First-principles data

Task: estimate the HISS result for the Ge2 Mn2 Yb1 (100) surface [#139] (5.8 Å thick).
Answer: calculated bandgap energy 0.00 eV

Q: What does mTASK give for the As1 Ba1 Cu1 (001) surface [#198] (16.5 Å thick)?
A: The calculated bandgap energy is 1.51 eV.